Simulation summary

| Formula | Space group | Theory | Result |
|---|---|---|---|
| perovskite TlCrO3 | - | r2SCAN+U | shear modulus 90 GPa; Young's modulus 234 GPa |
| ThFe2Al10 | Cmcm | r2SCAN, from the Fermi surface | mean plasma frequency 2.04 eV |
| MgHgTe2 | R3m | Boltzmann equation in r2SCAN+rVV10 | ratio of the best direction's lattice thermal conductivity to the worst's at 300 K by the Boltzmann equation in r2SCAN 1.57; lattice thermal conductivity in its worst direction at 300 K by the Boltzmann equation in r2SCAN 1.13 W/(m K); mean width of the phonons, as a share of their frequency, in r2SCAN with dispersion forces at 300 K 5.8 %; mean lattice thermal conductivity at 300 K by the Boltzmann equation in r2SCAN 1.56 W/(m K) |
| Mg3Te2Se | Cc | AMSET without the carriers' screening of phonons (r2SCAN's bands fitted to HSE06's, with spin-orbit coupling) | share of polar phonons in the pure crystal's scattering of electrons at 600 K 96 %; ratio of the best axis's peak power factor with electrons at 600 K by AMSET to the worst axis's at that doping 1.2; peak power factor with electrons at 600 K by AMSET along the best axis 6.0 μW/(cm K²); conductivity with 10¹⁹ electrons per cm³ at 600 K by AMSET 94 S/cm; mobility with 10¹⁹ electrons per cm³ at 600 K by AMSET 59 cm²/(V s) |